First-principles data

* Gd1 H1 I2 (P6_3/mmc): r2SCAN+rVV10 bulk modulus 26 GPa
* Sr5Bi3O (I4/mcm): DFT (r2SCAN) bulk modulus 33 GPa
* Ag1 Cu4 Er1 (F-43m): r2SCAN+rVV10 bulk modulus 130 GPa
* Hf2 P1 Zr1 (Cmcm): DFT (r2SCAN) bulk modulus 138 GPa